BEEF-vdW run on hexagonal-diamond germanium (P63/mmc), +1.5% shear, axes [0001] and [11-20] finished: E_strain = 0.613 meV/atom, shear stress component = 0.534 GPa
r²SCAN run on trigonal BaLuO6I (P312), biaxially strained by +2% in the (0001) plane finished: E_strain = 8.855 meV/atom, average in-plane normal stress (+ tensile, − compressive) = 4.257 GPa